Calculated properties

crystal & space group & functional & ΔH$_f$ [eV atom⁻¹] \\
\hline
V$_4$Ru$_3$Ir & Pmmm, #47 & r²SCAN & -0.33 \\